Computed values

Task: estimate the DFT (r2SCAN) result for Sc on Ce's site in ceria (CeO2) (space group Fm-3m).
Answer: nearest-neighbour distance d_NN of Sc (neighbour: O), charge +2 2.08 Å, off-center distance of the Sc dopant, charge state +2 0.40 Å, nearest-neighbour distance d_NN of Sc (neighbour: O), charge +1 2.09 Å and off-center distance of the Sc dopant, charge state +1 0.38 Å

Task: estimate the DD-RSH-CAM result for Sc at the La position in A-type La2O3.
Answer: nearest-neighbour distance d_NN of Sc (neighbour: O), charge +2 1.99 Å, off-center distance of the Sc dopant, charge state +2 0.44 Å, nearest-neighbour distance d_NN of Sc (neighbour: O), charge 0 2.00 Å, off-center distance of the Sc dopant, charge state 0 0.50 Å, nearest-neighbour distance d_NN of Sc (neighbour: O), charge -1 1.99 Å and off-center distance of the Sc dopant, charge state -1 0.49 Å

Task: estimate the DD-RSH-CAM result for Sc at the Y position in bixbyite Y2O3 (on the 8a site with 6 O neighbours at a mean 2.28 Å) (remark: this charge state isn't settled).
Answer: nearest-neighbour distance d_NN of Sc (neighbour: O), charge +2 2.00 Å, off-center distance of the Sc dopant, charge state +2 0.34 Å, nearest-neighbour distance d_NN of Sc (neighbour: O), charge +1 2.05 Å, off-center distance of the Sc dopant, charge state +1 0.15 Å, nearest-neighbour distance d_NN of Sc (neighbour: O), charge -2 2.15 Å and off-center distance of the Sc dopant, charge state -2 0.23 Å

Q: What does DFT (r2SCAN) give for Sc at the Hf position in ordered Hf0.5Zr0.5O2 (space group Cmmm)?
A: The nearest-neighbour distance d_NN of Sc (neighbour: O), charge 0 is 2.06 Å and the off-center distance of the Sc dopant, charge state 0 is 0.11 Å.